Simulation summary

compound	space group	case	theory	remark	result
rearranged form of amorphous SiO2 with OH, after adsorbing 0.7 HCl per nm²	-	reaction HCl(g) → HCl(surface, split or whole), 1.45 nm² cell	rev-vdW-DF2//r²SCAN+rVV10	not checked against measurements; a rebuilt layer, which a real surface needn't reach; one patch of a glass that a learned potential made	integral reaction energy at this coverage, averaged from zero coverage -0.62 eV
Ge(110):H with one H on every top-layer Ge atom, after uptake of 2.9 HCl per nm²	-	1.36 nm² cell	r²SCAN+rVV10	a rebuilt layer, which a real surface needn't reach; from a provisional projection	⟨ICOHP⟩ of intact Ge–Ge back bonds, before modification, surface Ge sites taking up 1 added H -5.29 eV; mean ICOHP per intact Ge–Ge back bond in the modified surface, surface Ge carrying 1 added H -5.36 eV
clean GaN(101̄0) surface	-	O atom (in O4Ru; bonded to Ru, and to N of the surface) of reacted RuO4 (split into O3Ru (on Ga and N) and O (on Ga)), coverage 1.01 per nm²	r²SCAN ΔSCF on r²SCAN+rVV10 geometries	not checked against measurements; other products may be lower; less sure, as electrons probably drifted into a level that the hole pulls down	O 1s core-level shift (CLS) from the line of O bound to Ru in gas-phase RuO₄ -1.91 eV; final-state component ΔE_final of the O 1s shift from O bonded to Ru in RuO₄ gas -2.11 eV
amorphous gallium-zinc oxide (2:1 Ga:Zn)	-	O atom (bonded to 2 Ga and 1 Zn; 3.06 Å from the defect) at interstitial H (charge +1; as a hydroxyl; nearest metals Ga at 2.3 Å, Zn at 2.6 Å, Zn at 2.6 Å, Ga at 3.0 Å and Zn at 3.3 Å)	LAK on r²SCAN geometries	such values missed their lab check; a learned potential made the glass	C_Q(¹⁷O) 4.45 MHz
(0001) face of ruthenium with 25% of its hcp hollows filled by oxygen in a 2×2 superstructure	-	C atom (in C14H17Ru; bonded to H, 2 C and Ru; one of 7 alike) of the adsorbed product of the step Ru(EtCp)2 → C14H17Ru* + H* (Ru(EtCp)2 dissociates at a C-H bond of an ethyl's CH3), coverage 0.99 per nm²	RPBE ΔSCF on r²SCAN+rVV10 geometries	not checked against measurements; the product may have lower forms	core-level C 1s binding-energy shift (relative to C bonded to H, 2 C and Ru in gaseous Ru(EtCp)2, the lower in binding energy of 2 such, after adding the adsorbate-free surface's work function) -0.31 eV
ordered Hf₀.₅Zr₀.₅O₂	Pc	Y substitutional on Zr next to a Ti substitutional on Hf (YZr–TiHf), polar orthorhombic phase, Hf and Zr in alternate (001) planes, charge 0, spin 1/2, about C1 symmetry, nucleus: Ti with 7 O at 1.93 to 2.29 Å, part of the defect, 2.03 Å from the atom with the most spin	DD-PBE0 on HSE06 geometries	not checked against measurements; a lower, rearranged state exists	⁴⁷Ti quadrupolar coupling constant 34.3 MHz
Ga₂O₃ in the amorphous state	-	Ga atom (bonded to 5 O; to 6 O without the defect; 2.09 Å from the defect) at an O vacancy (charge +2; the missing O was bonded to 4 Ga; nearest metals Ga at 2.0 Å, Ga at 2.1 Å, Ga at 2.5 Å, Ga at 2.7 Å and Ga at 3.1 Å)	DFT (r2SCAN)	such values missed their lab check; a learned potential made the glass	nuclear quadrupole coupling constant C_Q of ⁷¹Ga -18.9 MHz; quadrupolar asymmetry 0.52
SiH₃Cl* → SiH₂Cl* + H* step on NiSi(111) with Ni/Si termination and a dmap precoverage of 1.9 nm⁻²	-	1.54 nm² cell, dmap: 1-dimethylamino-2-propoxide	harmonic transition-state theory on RPBE//rev-vdW-DF2	the layer rearranges into a lower form than its reference; the layer has a lower arrangement that the search missed	log10 of the backward rate constant in site⁻¹ s⁻¹ at 300 °C and unit coverages 1.6
amorphous In-Ga-Zn-O (In:Ga:Zn = 10:1:1)	-	O atom (of a hydroxyl; neighbours In at 2.25 Å (which has 6 O), In at 2.27 Å (6 O), In at 2.28 Å (6 O); H at 0.983 Å; 0.98 Å from the defect) at interstitial H (charge +1; as a hydroxyl; nearest metals In at 2.8 Å, In at 2.9 Å, In at 2.9 Å, In at 3.0 Å and In at 3.0 Å)	DFT (r2SCAN)	not checked against measurements; a learned potential made the glass; includes a lasting rearrangement of the glass; without the cell's charged background, about 0.2 eV higher per unit of positive charge; with the core hole its sign may differ	initial-state ΔBE(O 1s) vs. the O mean in the defect-free film 0.51 eV; defect-induced initial-state shift in the O 1s binding energy of the same atom 0.70 eV
O vacancy near the interface of a Hf₀.₅Zr₀.₅O₂ and SiO₂ bilayer on Si(001), Hf₀.₅Zr₀.₅O₂ outermost	-	0.1 Å into the amorphous Hf0.5Zr0.5O2 from interface 2, the first interface of SiO2 with Hf0.5Zr0.5O2, at a site bonded to 1 Si + 2 Zr	DFT (r2SCAN)	one site in one model; one charge is only metastable; the glass itself may hold the carrier; not converged with the cell's size; the same calculation in HSE06 missed its lab check	thermodynamic charge-state transition energy (0/-1) from the top of the silicon valence band 0.93 eV
Zr solute at a Σ27 [11̄0](115) symmetric tilt GB in FCC Cu	-	substituting for Cu 1.0 Å from the boundary plane, one solute atom per 1.00 nm²	DFT (r2SCAN)	this method missed its lab check	segregation energy relative to a substitutional site in bulk Cu (negative = favorable segregation) -0.61 eV
solid Cr(C7H5N)2 (C7H5N has SMILES N#Cc1ccccc1)	-	molecular crystal, space group P21/c, 4 formula units per primitive cell	r²SCAN+rVV10//rev-vdW-DF2	the same calculation in rev-vdW-DF2 missed its lab check on differences between like compounds	E_sub (no ZPE or thermal corrections) 138.5 kJ mol⁻¹; enthalpy change on sublimation at 298 K 132.8 kJ mol⁻¹
ordered Ga₀.₂₅Al₀.₇₅P	P4̄3m	Ca substitutional on Ga (CaGa), an ordered alloy	r²SCAN with HSE06 band edges + a polaron self-interaction correction	not converged with the cell's size; may be too deep; this method missed its lab check	charge-state transition level (0/1-) referenced to the VBM 0.52 eV; charge-state transition level (0/1-) under the CBM 1.79 eV
gaseous ZnCl(hmds)	-	name: (bis(trimethylsilyl)amido)chlorozinc	G0W0@ωB97X-D3(BJ)//ωB97X-D3(BJ)	not checked against measurements	BE of occupied level 14 (levels counted from the highest, degeneracies grouped) 15.1 eV; BE of occupied level 15 (levels counted from the highest, degeneracies grouped) 16.3 eV; BE of occupied level 16 (levels counted from the highest, degeneracies grouped) 17.7 eV; BE of occupied level 17 (levels counted from the highest, degeneracies grouped) 17.8 eV; BE of occupied level 18 (levels counted from the highest, degeneracies grouped) 22.1 eV; BE of occupied level 19 (levels counted from the highest, degeneracies grouped) 22.7 eV
HF attack in aqueous solution that breaks the Si–Si bond of the silicon model compound SiH₃-SiH₃	-	4 further explicit waters, etchant at 1 mol/L, associative path	ωB97M-V/SMD//B3LYP-D4	this method missed its lab check; a structure keeps a stray imaginary mode	gas-phase electronic contribution to the activation free energy at 25 °C 98.3 kJ mol⁻¹; solvation contribution to the Gibbs free energy of activation (implicit solvent, 25 °C) -37.6 kJ mol⁻¹; ΔZPVE term in ΔG‡ (25 °C) -4.3 kJ mol⁻¹; ΔH‡_thermal (25 °C, excl. ZPE) 4.3 kJ mol⁻¹; entropic barrier −TΔS‡ at 25 °C 37.2 kJ mol⁻¹
TiRu	Pm3̄m	gallium impurity atoms dissolved, rich limits set by the pure elements or spontaneous vacancies, ignoring other compounds	PBEsol on r²SCAN geometries	the same calculation in r2SCAN missed its lab check; this route is in doubt	equilibrium activation energy for diffusion by the Ru vacancy mechanism, relative to its most stable site (Ru-rich limit) 9.03 eV; Q (V_Ti mechanism, equilibrium, Ru-rich, from the most stable site) 5.05 eV; Q (V_Ru mechanism, equilibrium, Ti-rich, from the most stable site) 5.27 eV; equilibrium activation energy for diffusion by the Ti vacancy mechanism, relative to its most stable site (Ti-rich limit) 7.33 eV